KNbO3 in its perovskite form, (110) film at +2% biaxial strain, space group P1, pseudocubic axes a ≤ b by DFT (PBEsol) (remark: not checked against measurements; functionals give different space groups; one mode may be slightly unstable) => mean polar displacement Δ_Nb along a 0.099 Å, mean Nb polar displacement along the b axis 0.113 Å, average polar shift of Nb in the c direction 0.157 Å